DFT results

| Crystal | Symmetry | Theory | Result |
|---|---|---|---|
| hexagonal Y<sub>3</sub>Pt<sub>2</sub>CuIn<sub>3</sub> | #189 | DFT-r2SCAN | resistivity–mean free path product along the worst axis 24.5 ×10⁻¹⁶ Ω m² |
| Y8Zn | I4/mmm | DFT-r2SCAN | Y 4d projected DOS at the Fermi level (states/eV per Y atom) 1.03; Zn 3d projected DOS at the Fermi level (states/eV per Zn atom) 0.008 |
| orthorhombic TaNb<sub>2</sub>O<sub>7</sub>F | #65 | DFT-r2SCAN | theoretical density 6.22 g/cc |
| orthorhombic EuB<sub>5</sub>O<sub>7</sub>F<sub>3</sub> | #36 | r2SCAN shifted to the HSE06 gap | threshold energy for direct absorption of 1 per micrometer 4.90 eV; calculated absorption onset relative to the band gap 0.90 eV; threshold energy for direct absorption of 10 per micrometer 5.05 eV; 589 nm absorption coefficient due to k-conserving transitions 0.00 per μm; ideal solar cell efficiency for a 0.5 μm thick absorber with direct absorption only 0.0 % |
| tetragonal Zr<sub>3</sub>Cu<sub>4</sub>Sn<sub>6</sub> | #139 | DFT-r2SCAN | density of states at the Fermi level 0.26 per eV per atom |
| CaGa2(SeO3)4 | P-1 | DFT-r2SCAN | minimum Se–O interatomic distance 1.69 Å; minimum Ga–O interatomic distance 1.92 Å; minimum Ca–O interatomic distance 2.44 Å |
| tetragonal La<sub>2</sub>MgPd<sub>3</sub>As<sub>4</sub> | #115 | DFT-r2SCAN | minimum Pd–As interatomic distance 2.51 Å; minimum Mg–As interatomic distance 2.67 Å; minimum La–As interatomic distance 3.31 Å |
| LaMgZn2Al | I-4m2 | DFT-r2SCAN | volume-normalized absorption cross section of a small nanosphere in water (400–700 nm) 16 μm²/μm³; volume-normalized absorption cross section of a small nanosphere in water (700–1350 nm) 5.7 μm²/μm³ |